First-principles data

Task: estimate the HSE06 hybrid DFT result for the (110) face of tetragonal NaAgC<sub>2</sub> (space group P4/mmm) (slab thickness = 15.8 Å).
Answer: mean distance to the nearest neighbour 1.810 Å, distance between the film's outermost nuclei 13.56 Å and shortest distance between two atoms 1.237 Å

Task: estimate the r2SCAN meta-GGA result for the (100) face of tetragonal W<sub>4</sub>Cr<sub>5</sub> (space group I4/mmm) (slab thickness = 8.9 Å).
Answer: mean distance to the nearest neighbour 2.455 Å, distance between the film's outermost nuclei 7.517 Å and shortest distance between two atoms 2.147 Å

Q: What does HSE06 hybrid DFT give for the (100) face of monoclinic LiVF<sub>6</sub> (space group C2/m) (slab thickness = 11.3 Å)?
A: The mean distance to the nearest neighbour is 1.787 Å, the distance between the film's outermost nuclei is 11.27 Å and the shortest distance between two atoms is 1.720 Å.

Task: estimate the r2SCAN meta-GGA result for the (10-10) surface of LiYbCu2P2 (space group P-3m1) (13.6 Å film).
Answer: mean distance to the nearest neighbour 2.392 Å, distance between the film's outermost nuclei 12.61 Å and shortest distance between two atoms 2.188 Å

Q: What does r2SCAN meta-GGA give for the (11-20) surface of BaOsCoO6 (space group P312) (5.1 Å film)?
A: The mean distance to the nearest neighbour is 1.874 Å, the distance between the film's outermost nuclei is 6.411 Å and the shortest distance between two atoms is 1.681 Å.

Q: What does DFT (PBEsol) give for the (100) face of tetragonal SrCrNiP<sub>2</sub> (space group I-4m2) (slab thickness = 15.2 Å) (remark: doubtful)?
A: The mean distance to the nearest neighbour is 2.393 Å, the distance between the film's outermost nuclei is 13.49 Å and the shortest distance between two atoms is 2.133 Å.

Task: estimate the r2SCAN meta-GGA result for the (110) surface of MgZrIrAl (space group F-43m) (9.0 Å film).
Answer: mean distance to the nearest neighbour 2.614 Å, distance between the film's outermost nuclei 9.184 Å and shortest distance between two atoms 2.514 Å

Task: estimate the DFT (PBEsol) result for the (10-11) face of hcp nickel (slab thickness = 3.7 Å).
Answer: mean distance to the nearest neighbour 2.364 Å, distance between the film's outermost nuclei 2.048 Å and shortest distance between two atoms 2.307 Å

Q: What does r2SCAN meta-GGA give for the (010) face of monoclinic Cs<sub>2</sub>NaVO<sub>4</sub> (space group P2<sub>1</sub>/m) (slab thickness = 6.1 Å)?
A: The mean distance to the nearest neighbour is 2.094 Å, the distance between the film's outermost nuclei is 4.648 Å and the shortest distance between two atoms is 1.695 Å.

Q: What does r2SCAN meta-GGA give for the (100) face of orthorhombic In<sub>4</sub>GaAs<sub>2</sub>Sb<sub>3</sub> (space group Imm2) (slab thickness = 8.9 Å)?
A: The mean distance to the nearest neighbour is 2.662 Å, the distance between the film's outermost nuclei is 8.180 Å and the shortest distance between two atoms is 2.438 Å.

Task: estimate the HSE06 hybrid DFT result for the (001) face of orthorhombic strontium stannate (space group Pnma) (slab thickness = 5.7 Å).
Answer: mean distance to the nearest neighbour 2.072 Å, distance between the film's outermost nuclei 4.801 Å and shortest distance between two atoms 1.934 Å

Task: estimate the r2SCAN meta-GGA result for the (101) face of tetragonal Zr<sub>4</sub>ZnGa (space group P4/mcc) (slab thickness = 4.1 Å).
Answer: mean distance to the nearest neighbour 2.774 Å, distance between the film's outermost nuclei 2.578 Å and shortest distance between two atoms 2.670 Å